DFT results

1. Ga8P5Sb3 (Pm), neutral Ga-on-P antisite (site 4 of 5), 32-atom cell, from the pure elements: DFT (LDA) (remark: doubtful: it includes the strain energy of another functional's geometry) energy of formation 1.63 eV
2. In5GaN6 (Cm), neutral In-site vacancy (site 3 of 5), calculated in a cell of 36 atoms: DFT (PBEsol) net spin magnetisation per cell 2.92 Bohr magnetons, max. atomic spin moment m_s 0.573 Bohr magnetons